Simulation summary

crystal; space group; case; theory; remark; result
intermetallic Y2Sc3Rh2; C2/m, No. 12; (001) slab, terminated by Sc over Rh; DFT-r2SCAN; -; mean tensile surface stress (τ11 + τ22)/2 0.5 N/m
monoclinic gallium oxide; -; defect pair of Zn incorporated on the Ga sublattice and N incorporated on the O sublattice; DFT-HSE06; "N_O–Zn_Ga(+6) is lower with its parts further apart; N_O–Zn_Ga(+6) may not be converged"; binding energy Eb for (N_O-Zn_Ga)⁶⁺ from N_O⁴⁺ + Zn_Ga⁺ + h⁺ (positive if bound) 1.28 eV
strontium tin oxide SrSn2O3; Pcca, No. 54; neutral vacancy on the O sublattice, 8f position, fractional coordinates 0.07, 0.16, 0.95, oxygen-rich environment; r2SCAN+rVV10; -; "formation energy before geometry optimization 4.92 eV; variation of the total magnetic moment 0.0 μB"
2H-tungsten diselenide; -; (0001) slab, terminated by Se over W; r2SCAN+rVV10; -; "cleavage energy 24.2 meV/Å^2; mean tensile surface stress (τ11 + τ22)/2 0.0 N/m"
LaPdSn; Pnma; (101) surface, ending in La over LaPdSn; DFT-r2SCAN; -; surface formation energy 0.81 J/m^2
Sr2CuGaO3S; P4/nmm, No. 129; La incorporated on the Sr sublattice, Wyckoff 2c, x = 0.25, y = 0.25, z = 0.18; DFT-HSE06; -; "(+/0) charge transition level above the VBM 2.04 eV; donor ionization energy (+/0) 0.02 eV"
calcium magnesium manganese fluoride CaMgMnF6; P-31c, No. 163; (10-12) slab, terminated by F over F and F, from the bulk band edges; DFT-HSE06; -; valence band maximum below the vacuum level 7.90 eV
intermetallic VAu5; Cmmm, No. 65; (001) slab, terminated by half a layer of Au over VAu2; DFT-r2SCAN; -; outward displacement of the outermost Au atoms relative to the slab centre -0.23 Å
CdGeAsP; I212121; In on Cd's site, in the growth that favours it most; r2SCAN with HSE06 band edges; -; E_form (EF at midgap) 0.20 eV
lanthanum gallium telluride LaGaTe2; P21/m, No. 11; H interstitial defect, optimal growth conditions for forming the defect; r2SCAN+rVV10 with HSE06 band edges; further charges may be stable; E_form (EF at midgap) 1.25 eV
Sr6TaO8; Fm-3m; (100) surface, ending in Sr2TaO4 over O; DFT-r2SCAN; -; work function 2.40 eV
BaSn2S4; Pnma; (100) surface, ending in Ba over 2 S, from the bulk band edges; DFT-HSE06; -; valence band maximum below the vacuum level 4.51 eV
gamma′-Pt3Al; -; (110) slab, terminated by half a layer of Pt over PtAl; DFT-r2SCAN; -; work function 4.82 eV
antiperovskite Ca3BiN; -; H interstitial defect; DFT-HSE06; -; "(+/0) charge transition level above the VBM 1.05 eV; donor ionization energy (+/0) 0.00 eV"
KAuSe; Cmcm; interstitial H; r2SCAN+rVV10 with HSE06 band edges; -; "number of unpaired electrons in the +1 charge state 0.00; number of unpaired electrons in the 0 charge state 1; number of unpaired electrons in the -1 charge state 0.00"
α-quartz silica; -; defect pair of F incorporated on the O sublattice and C incorporated on the O sublattice; DFT-HSE06; C_O–F_O(+1) has rearranged away from the named sites; net magnetic moment of the defect with charge +1 0 μB
C18H32MnN2O8P2; P-1, No. 2; (111) slab, terminated by half a layer of H over H, from the bulk band edges; DFT-HSE06; -; valence band maximum below the vacuum level 5.12 eV
CaAgSbTe3; P21/m; F on Te's site, site 2e at 0.58 0.25 0.34; DFT-HSE06; -; "(+/−) charge transition level above the VBM 0.60 eV; (+/−) charge transition level below the CBM 0.61 eV; (−/3−) charge transition level above the VBM 0.62 eV; (−/3−) charge transition level below the CBM 0.59 eV"
orthorhombic BeSiN2; Pna21; (110) surface, ending in BeN over BeN and SiN, from the bulk band edges; DFT-r2SCAN; -; valence band maximum below the vacuum level 7.71 eV
Gd2BiO2; I4/mmm; (001) surface, ending in half a plane of Bi over Gd; DFT-r2SCAN; -; sphere-integrated magnetisation of the outermost gadolinium atoms 6.83 μB
BiSnSbO6; P-31c; Sn vacancy, in the growth that favours it most; r2SCAN with HSE06 band edges; further charges may be stable; E_form (EF at midgap) 3.29 eV
Mo8P5; Pm; (100) surface, ending in half a plane of P over P and Mo and, on the other side, ending in half a plane of P over 2 Mo; DFT-r2SCAN; -; "mean surface energy γ 2.04 J/m^2; mean tensile surface stress τ (in-plane average) 2.6 N/m"
Rh2AsTe; P4mm, No. 99; -; r2SCAN+rVV10; -; formation energy from the elements -0.38 eV/atom
ordered Cd0.5Zn0.5SiP2; I-4, No. 82; O incorporated on the P sublattice, optimal growth conditions for forming the defect; r2SCAN with HSE06 band edges; -; "formation energy at the VBM for charge state +1 0.97 eV; formation energy at the VBM for charge state 0 2.83 eV; formation energy at the VBM for charge state -1 4.08 eV"